Compound & Symmetry & System & Theory & Remark & Result \\
\hline
Sr$_2$ZnAs$_2$ & Ibam, #72 & for T = 600 K & r²SCAN+rVV10 & - & frequency below which phonons contribute 50% of κ$_L$ in 100 nm grains 51 cm⁻¹; frequency below which phonons contribute 90% of κ$_L$ in 100 nm grains 130 cm⁻¹ \\
HgMoO4 & C2/c & at 300 K & r2SCAN & - & κ$_L$,a 4.5 W/mK; lattice thermal conductivity along the b axis 1.6 W/mK; c-axis lattice thermal conductivity 3.6 W/mK \\
Sb(SeO$_3$)F & P2$_1$/m, #11 & holes & HSE06 + spin-orbit coupling & - & Seebeck coefficient α for a doping density of 1e+18/cm³ at 600 K 746 μV/K; Seebeck coefficient α for a doping density of 1e+19/cm³ at 600 K 548 μV/K; Seebeck coefficient α for a doping density of 1e+20/cm³ at 600 K 352 μV/K; Seebeck coefficient α for a doping density of 1e+21/cm³ at 600 K 173 μV/K \\
Ni$_8$GeSi$_7$ & P$\bar{1}$, #2 & - & r2SCAN & - & root-mean-square displacement of Ni along one axis at 298 K 0.067 angstrom; root-mean-square displacement of Ge along one axis at 298 K 0.067 angstrom; root-mean-square displacement of Si along one axis at 298 K 0.070 angstrom \\
Zr$_3$O & R32, #155 & - & r2SCAN & - & percent change in lattice parameter a per 1% change in volume 0.34; relative change in cell parameter c (%) for a relative volume change of 1% 0.33 \\
NaDyNiWO$_6$ & P2$_1$, #4 & for T = 300 K & r²SCAN+U & - & lattice contribution to the thermal conductivity along a within one grain of size 100 nm 2.9 W/mK; intragrain lattice thermal conductivity along b for a grain size of 100 nm 3.1 W/mK; c-axis lattice thermal conductivity of a single 100 nm grain 2.2 W/mK \\
LaRhSi2 & Cmcm & - & r2SCAN & - & maximum phonon wavenumber 361 cm⁻¹; mean vibrational frequency 191 cm⁻¹; Debye temperature from the mean lattice vibrational frequency 366 K; maximum phonon gap 0 cm⁻¹; phonon zero-point energy E$_{ZP}$ 35.5 meV/atom; specific heat at constant volume at 298 K 0.308 J/(g K) \\
Li8PbO6 & R-3 & - & r2SCAN & - & heat of formation -1.85 eV/atom \\
ZnInGeAs3 & Cm & electrons & HSE06 + spin-orbit coupling & - & maximum S²σ/τ at room temperature for abs(S) ≥ 100 μV/K 2.8 ×10¹⁰ W/(m K² s); maximum S²σ/τ at 600 K for abs(S) ≥ 100 μV/K 17 ×10¹⁰ W/(m K² s) \\
neodymium ditelluride & P4/nmm, #129 & holes & r²SCAN + spin-orbit coupling & The undoped crystal's own electrons and holes change the coefficient by 10 μV/K or more up to 10²⁰ per cm³ at 300 K, up to 10²¹ at 600 K and up to 10²¹ at 900 K, and the second set's often at heavier doping and lower temperature too. Those values, of which some even have their sign reversed, hang on the overlap, and on giving electrons and holes the same relaxation time. r2SCAN can close a real gap & Seebeck coefficient α for a doping density of 1e+18/cm³ at 600 K 1 μV/K; Seebeck coefficient α for a doping density of 1e+19/cm³ at 600 K 1 μV/K; Seebeck coefficient α for a doping density of 1e+20/cm³ at 600 K 1 μV/K; Seebeck coefficient α for a doping density of 1e+21/cm³ at 600 K -1 μV/K \\
CsCl-type rubidium fluoride & - & - & r2SCAN & - & specific heat at constant volume at 298 K 0.460 J/(g K) \\
Cu$_2$Ga$_2$Te$_3$S & C2, #5 & - & HSE06 & - & high-frequency dielectric constant 8.96; optical refractive index 2.99; birefringence Δn 0.032; reflectivity below the band gap 0.249; electronic polarizability 34.0 Å³ per formula unit \\
Y$_5$Ge$_3$ & P6$_3$/mcm, #193 & - & r2SCAN & - & vibrational contribution to the free energy at 50 K 25 meV/atom; vibrational contribution to the free energy at 100 K 20 meV/atom; vibrational contribution to the free energy at 200 K -2 meV/atom; vibrational contribution to the free energy at 298 K -36 meV/atom; vibrational contribution to the free energy at 600 K -183 meV/atom; vibrational contribution to the free energy at 1000 K -437 meV/atom \\
Zr$_5$Ir$_3$ & P6$_3$/mcm, #193 & - & r2SCAN & - & orientation-averaged linear CTE (100 K) 8.4 ppm/°C; orientation-averaged linear CTE (200 K) 10.2 ppm/°C; orientation-averaged linear CTE (300 K) 10.7 ppm/°C; orientation-averaged linear CTE (400 K) 10.9 ppm/°C; orientation-averaged linear CTE (500 K) 11.1 ppm/°C; orientation-averaged linear CTE (700 K) 11.3 ppm/°C \\
A15 trimolybdenum silicide & Pm$\bar{3}$n, #223 & for T = 300 K & r2SCAN & - & cubic-to-harmonic force ratio in percent at classical thermal displacements 9; four-phonon scattering as a percentage of all scattering of heat-carrying phonons 2; tunnelling contribution as a percentage of thermal conductivity 1 \\
N$_2$TeSe$_2$ & C2/m, #12 & - & r²SCAN+rVV10 & has imaginary modes & most negative vibrational frequency of the lattice -19 cm⁻¹; maximum phonon wavenumber 2398 cm⁻¹ \\